First-principles data

| compound | symmetry | system | experiment | functional | remark | result |
|---|---|---|---|---|---|---|
| HfZrTi2Nb4Ge4 | Amm2 | under an applied pressure of 4 GPa | - | TM | - | calculated electronic band gap 0.00 eV |
| Ni2Pd4Cu3In3 | P3m1 | under an applied pressure of 3 GPa | - | DFT-r2SCAN | - | volume strain εV -1.875 % |
| Mn5Cr | Cmmm | - | - | DFT-r2SCAN | doubtful: a missing or small moment may come from starting with too little spin, or none | heat of formation 0.49 eV/atom |
| Ga2Te2ClBr | Cm | - | - | rVV10 | - | K0 16 GPa |
| Mg2CuInSe4 | I-4 | under an applied pressure of 6 GPa | - | AM05 | - | calculated min. direct gap 1.171 eV |
| SrCd6Zn4 | P-6m2 | - | - | MACE-MPA-0 (machine-learned potential) | - | arithmetic mean of the Voigt and Reuss shear moduli 14.10 GPa; VRH Young's modulus 38.06 GPa; elastic stiffness constant C11 58.72 GPa; elastic stiffness constant C12 35.00 GPa; elastic stiffness constant C13 32.05 GPa; elastic stiffness constant C33 63.79 GPa |
| MnRh2Al4 | P4/mmm | constrained to the MnRh2Cd4 lattice | - | r2SCAN+rVV10 | - | electronic density of states near the Fermi level (within about 0.4 eV) 0.473 states/eV per atom; maximum local spin moment 4.019 μ_B |
| Cu5Ge | C2/m | - | - | DFT-PBEsol | - | calculated electronic band gap 0.00 eV |
| UZnGa | P63/mmc | - | - | DFT-PBEsol | - | magnetization M 0.76 μ_B/atom |
| C3H9ClSi | P21/m | - | - | HSE06+D3 | - | electron effective mass 0.55 mₑ |
| TlBiF6 | R-3 | - | - | DFT-r2SCAN | - | electron effective mass 1.62 mₑ |
| niggliite (PtSn) | - | +2.25% biaxial strain parallel to (11-20) | unstrained PtSn (B8_1, P63/mmc): band gap 0 eV (a metal, no gap) | DFT (LDA) | - | calculated electronic band gap 0.00 eV |
| TiNi3Al5 | Imm2 | - | - | SevenNet-l3i5 (machine-learned potential) | - | arithmetic mean of the Voigt and Reuss shear moduli 26.00 GPa; VRH Young's modulus 71.92 GPa; isotropic Poisson ratio (VRH) 0.383; longitudinal sound speed in the polycrystalline material 5.663 km/s; transverse acoustic velocity vT in polycrystalline form 2.467 km/s; elastic-constant Debye temperature TD 332.7 K |
| NbVN | P4/nmm | - | - | DFT-PBEsol | - | V/N 11.4 Å³/atom |
| Hf4Nb4Mo | I4/mmm | uniaxially strained by +2.4% along [100], zero transverse strain | - | DFT-r2SCAN | doubtful | E_strain 6.448 meV/atom |
| MgIn2SnO6 | P-3m1 | - | - | r2SCAN+D3(BJ) | - | V/N 12.7 Å³/atom |